C8Ta5Ti3 (C222, no. 21), niobium substituting for titanium (Nb(Ti)) (site 2 of 2), substituted fraction x = 1/6 by DFT (PBEsol) => density of states N(E) averaged over approximately EF ± 0.4 eV 0.305 states/eV per atom
AlNNiSc (P4/nmm, no. 129) by r2SCAN+rVV10 => density of states N(E) averaged over approximately EF ± 0.2 eV 0.375 states/eV per atom
Ge7S3Se4 (Cm, no. 8), neutral selenium on the sulfur site (Se(S)) (site 1 of 3), 42-atom simulation cell, with respect to the elemental phases by SevenNet-l3i5 (machine-learned potential) (remark: doubtful: it relaxed to a cell whose proportions differ from the given one's by over 8%) => formation energy E_f -0.03 eV
GaInS3 (P6_1, no. 169), neutral vacancy on the sulfur sublattice (V(S)) (site 2 of 3), supercell of 30 atoms by hybrid DFT (HSE06) => average nearest-neighbor outward relaxation at the defect site -0.103 Å, max. displacement of host atoms 0.539 Å
CrPt6Y (P4/mmm, no. 123), palladium substituting for platinum (Pd(Pt)) (next to 8 Pt and 4 Y), substituted fraction x = 1/24 by DFT (PBEsol) => substitutional energy 0.09 eV
As3Na2Pb4Rb2Sb (Cm, no. 8) by DFT (r2SCAN) => mean atomic volume 33.2 Å³/atom
Co2Rh7 (P-31m, no. 162) by optB86b-vdW (remark: not the ground state) => calculated band gap Eg 0.00 eV
In2Te (100) surface (Cmcm, no. 63), slab thickness = 8.7 Å by DFT (PBEsol) (remark: doubtful) => work function 4.14 eV
InLa4Te3 (I4/mmm, no. 139) by MACE-MPA-0 (machine-learned potential) => formation energy per atom -1.34 eV atom⁻¹
Au8Hf (I4/mmm, no. 139) by DFT-LDA => density of states N(E) averaged over approximately EF ± 0.4 eV 0.477 states/eV per atom
AgY5 (110) surface (P4/mmm, no. 123), slab thickness = 5.0 Å by DFT (PBEsol) => density of states N(E) averaged over approximately EF ± 0.2 eV 2.150 states/eV per atom
Al5GaP6 (P31m, no. 157), zinc substituting for aluminum (Zn(Al)) (site 1 of 2), substituted fraction x = 1/15 by DFT (r2SCAN) => a 6.676 Å, lattice constant c 6.369 Å, avg. dopant–NN distance (4 neighbors) 2.366 Å, change in average atomic volume -0.185 %
FeTi4 (100) surface (I4/m, no. 87), slab thickness = 10.6 Å by HISS => calculated band gap Eg 0.00 eV
BaCa2MgO8Sn2 (P-3, no. 147) by DFT (PBEsol) => formation energy per atom -2.35 eV atom⁻¹
NbPd6Zn (P4/mmm) by r2SCAN+SOC => density of states N(E) averaged over approximately EF ± 0.4 eV 0.439 states/eV per atom
Nb4Pt (Fmmm, no. 69), neutral niobium on the platinum site (Nb(Pt)), Nb-rich limit, 35-atom supercell by r2SCAN+SOC (remark: doubtful: it includes the strain energy of another functional's geometry) => formation energy E_f -0.18 eV